Simulation summary

RPBE run on Hf-Au compound HfAu3 (Pmmn, orthorhombic), with the a axis shorter than b (remark: not checked against measurements) finished: areal ballistic conductance for transport normal to the (111) plane = 0.504 ×10¹⁵ S/m², direction-averaged specific Sharvin conductance = 0.521 ×10¹⁵ S/m²
RPBE run on Ta-Ir compound TaIr (Pmma, orthorhombic) (remark: not checked against measurements; the lattice has imaginary phonons at 295 K in one or more functionals) finished: areal ballistic conductance for transport normal to the (111) plane = 0.937 ×10¹⁵ S/m², direction-averaged specific Sharvin conductance = 0.828 ×10¹⁵ S/m²
LAK run on LaCu2Si2 (lanthanum copper silicide) (I4/mmm, tetragonal) (remark: not checked against measurements) finished: areal ballistic conductance for transport normal to the (001) plane = 0.494 ×10¹⁵ S/m², areal ballistic conductance for transport normal to the (100) plane = 0.477 ×10¹⁵ S/m², areal ballistic conductance for transport normal to the (110) plane = 0.449 ×10¹⁵ S/m², areal ballistic conductance for transport normal to the (101) plane = 0.482 ×10¹⁵ S/m², areal ballistic conductance for transport normal to the (111) plane = 0.458 ×10¹⁵ S/m², direction-averaged specific Sharvin conductance = 0.484 ×10¹⁵ S/m²
LAK run on Sc-Pt-Ga compound ScPtGa (Pnma, orthorhombic) (remark: not checked against measurements) finished: areal ballistic conductance for transport normal to the (001) plane = 0.387 ×10¹⁵ S/m², areal ballistic conductance for transport normal to the (100) plane = 0.636 ×10¹⁵ S/m², areal ballistic conductance for transport normal to the (010) plane = 0.525 ×10¹⁵ S/m², areal ballistic conductance for transport normal to the (110) plane = 0.603 ×10¹⁵ S/m², areal ballistic conductance for transport normal to the (101) plane = 0.587 ×10¹⁵ S/m², areal ballistic conductance for transport normal to the (011) plane = 0.500 ×10¹⁵ S/m²
LAK run on YPtGe2 (yttrium platinum germanide) (Immm, orthorhombic), r2SCAN structure, axes a < b < c finished: areal ballistic conductance for transport normal to the (111) plane = 0.315 ×10¹⁵ S/m²
TASK run on Sc3OsC4 (scandium osmium carbide) (Immm, orthorhombic) (remark: not checked against measurements; the lattice has imaginary phonons at 295 K in one or more functionals) finished: areal ballistic conductance for transport normal to the (001) plane = 0.165 ×10¹⁵ S/m², areal ballistic conductance for transport normal to the (100) plane = 0.290 ×10¹⁵ S/m², areal ballistic conductance for transport normal to the (010) plane = 0.663 ×10¹⁵ S/m², areal ballistic conductance for transport normal to the (110) plane = 0.463 ×10¹⁵ S/m², areal ballistic conductance for transport normal to the (101) plane = 0.286 ×10¹⁵ S/m², areal ballistic conductance for transport normal to the (011) plane = 0.627 ×10¹⁵ S/m²